r2SCAN predicts that a Zn atom (bonded to 4 O; 3.50 Å from the defect) at an O vacancy holding one H (charge -1; as H on metal; the missing O was bonded to 1 In, 1 Ga and 1 Zn; nearest metals Ga at 1.5 Å, Zn at 1.9 Å, In at 2.0 Å, Zn at 3.4 Å and Zn at 3.7 Å) in amorphous oxide with a metal composition of In:Ga:Zn = 2:1:2 (remark: such values missed their lab check; a learned potential made the glass; it may ionize in a larger cell; metals trap two of the electrons, and in HSE06 such forms are almost never as stable as charge +1) has a ⁶⁷Zn C_Q of -16.1 MHz and an asymmetry parameter η of the electric field gradient tensor of 0.58.
r2SCAN gives a Zn atom (bonded to 4 O at 1.93 to 2.03 Å) (the lower in coupling of 2 such) in non-crystalline In-Zn oxide of metal composition In:Zn = 2:1 (defect-free, melt-quenched sample 4) (remark: such values missed their lab check; a learned potential made the glass) a ⁶⁷Zn C_Q of -15.7 MHz and an asymmetry parameter η of the electric field gradient tensor of 0.58.
HSE06 on r2SCAN geometries gives a Zn atom (bonded to 4 O at 1.94 to 2.06 Å) (the lower in coupling of 2 such) in non-crystalline Ga-Zn oxide of metal composition Ga:Zn = 1:5 (defect-free, melt-quenched sample 3) (remark: such values missed their lab check; a learned potential made the glass) a ⁶⁷Zn C_Q of -20.9 MHz.
HSE06 on r2SCAN geometries gives a Zn atom (bonded to 4 O and 1 H; to 4 O without the defect; 2.22 Å from the defect) at interstitial H (charge -1; as H on metal; nearest metals Zn at 1.7 Å, Zn at 1.8 Å, Zn at 2.2 Å, Zn at 2.7 Å and Zn at 2.7 Å) in non-crystalline In-Zn oxide of metal composition In:Zn = 1:5 (remark: such values missed their lab check; a learned potential made the glass; usually not the lowest form at this charge; the sign means little, as η is near 1) a ⁶⁷Zn C_Q of 14.8 MHz.
HSE06 on r2SCAN geometries gives a Zn atom (bonded to 4 O at 1.95 to 2.03 Å) in non-crystalline In-Zn oxide of metal composition In:Zn = 1:3 (defect-free, melt-quenched sample 5) (remark: such values missed their lab check; a learned potential made the glass; the sign means little, as η is near 1) a ⁶⁷Zn C_Q of -13.8 MHz.
HSE06 on r2SCAN geometries gives a Zn atom (bonded to 5 O at 2.00 to 2.17 Å) in amorphous In-Ga-Zn oxide (In:Ga:Zn = 2:1:3) (defect-free, quenched sample 6) (remark: such values missed their lab check; a learned potential made the glass) a ⁶⁷Zn C_Q of 11.8 MHz.
HSE06 on r2SCAN geometries predicts that a Zn atom (bonded to 4 O; 3.98 Å from the defect) at interstitial H (charge -1; as a hydroxyl; nearest metals Zn at 2.2 Å, In at 2.4 Å, In at 2.5 Å, In at 2.7 Å and In at 3.1 Å) in non-crystalline In-Zn oxide of metal composition In:Zn = 5:1 (remark: such values missed their lab check; a learned potential made the glass; the structure isn't a minimum in HSE06; it may ionize in a larger cell; metals trap two of the electrons, and in HSE06 such forms are almost never as stable as charge +1; includes a lasting rearrangement of the glass) has a ⁶⁷Zn C_Q of 18.5 MHz.
HSE06 on r2SCAN geometries predicts that a Zn atom (bonded to 4 O; 2.47 Å from the defect) at an O vacancy holding one H (charge -1; as H on metal; the missing O was bonded to 3 Ga; nearest metals Ga at 1.7 Å, Ga at 1.8 Å, Ga at 2.2 Å, Zn at 2.9 Å and Ga at 3.1 Å) in amorphous Ga-Zn oxide (Ga:Zn = 2:1) (remark: such values missed their lab check; a learned potential made the glass; metals trap two of the electrons) has a ⁶⁷Zn C_Q of 28.6 MHz.
LAK on r2SCAN geometries gives a Zn atom (bonded to 4 O; 3.57 Å from the defect) at interstitial H (charge -1; as H on metal; nearest metals Zn at 1.6 Å, Zn at 1.9 Å, Zn at 2.7 Å, Ga at 2.9 Å and Zn at 3.3 Å) in amorphous oxide with a metal composition of In:Ga:Zn = 1:3:6 (remark: such values missed their lab check; a learned potential made the glass; usually not the lowest form at this charge; includes a lasting rearrangement of the glass) a ⁶⁷Zn C_Q of 34.8 MHz.
r2SCAN gives a Zn atom (with a share of the trapped electrons; neighbours O at 1.94, 1.99 and 2.11 Å; nearest metal Ga at 2.40 Å; 1.74 Å from the defect) at an O vacancy with one H 3.8 Å away (charge -1; as H on metal; the missing O was bonded to 2 Ga and 1 Zn; the metals nearest to the vacant site are Zn at 1.7 Å, Ga at 1.8 Å, Zn at 2.1 Å, Zn at 2.4 Å and Zn at 2.8 Å) in non-crystalline Ga-Zn oxide of metal composition Ga:Zn = 1:2 (remark: such values missed their lab check; a learned potential made the glass; metals trap two of the electrons, and in HSE06 such forms are almost never as stable as charge +1) a ⁶⁷Zn C_Q of 18.3 MHz and an asymmetry parameter η of the electric field gradient tensor of 0.81.
r2SCAN gives a Zn atom (bonded to 4 O at 1.94 to 2.01 Å) (the lower in coupling of 2 such) in amorphous Ga-Zn oxide (Ga:Zn = 1:1) (defect-free, quenched sample 8) (remark: such values missed their lab check; a learned potential made the glass) a ⁶⁷Zn C_Q of -13.7 MHz and an asymmetry parameter η of the electric field gradient tensor of 0.52.
LAK on r2SCAN geometries gives a Zn atom (bonded to 5 O; to 6 O without the defect; 3.53 Å from the defect) at an O vacancy (charge +2; the missing O was bonded to 1 In, 1 Ga and 2 Zn; nearest metals Zn at 1.9 Å, Zn at 2.2 Å, Ga at 2.4 Å, In at 2.6 Å and Zn at 3.1 Å) in amorphous In-Ga-Zn oxide (In:Ga:Zn = 5:1:6) (remark: such values missed their lab check; a learned potential made the glass) a ⁶⁷Zn C_Q of 21.5 MHz.